First-principles data

[r²SCAN+rVV10] K3AgTe4 (Immm, #71): ε″ (interband, 3 eV) = 1.0, ε″ (interband, 5 eV) = 5.4